Calculated properties

bare amorphous Al2O3, surface Al atom (bonded to 3 O, and to C of the adsorbate; 0.2 Å below the adsorbate-free surface's top heavy atom) beside reacted GaMe3 (split into C2H6Ga (on O) and CH3 (on Al)), coverage 0.90 per nm²
functional: PBEsol ΔSCF on r2SCAN+rVV10 geometries
remark: its lab check passed, but had no case like this; one small patch, and a learned potential made the glass; its calibration, in a metal, may not carry over; other products may be lower
E_B(Al 2p3/2) (adsorbate-free surface E_vac = 0, calibrated to one experimental line): 78.87 eV

Co_3 on clean α-MoO₃(010), non-reacted adsorption configuration
functional: DFT-PBEsol
remark: the same calculation in r2SCAN+rVV10 missed its lab check; may include a change of the surface itself; an atom lies within the surface
energy change on going from the flat-lying to the heaped or upright form: 0.08 eV